First-principles data

Calculations on orthorhombic VSi2 (space group Fddd, #70) (spin-orbit: if heavy) with DFT (r2SCAN) yield a logarithmic mean energy of the phonons that couple in r2SCAN, with any correction for spin-orbit coupling of 33.7 meV and a product of λ and the phonons' mean square energy in r2SCAN, with any correction for spin-orbit coupling of 366 meV².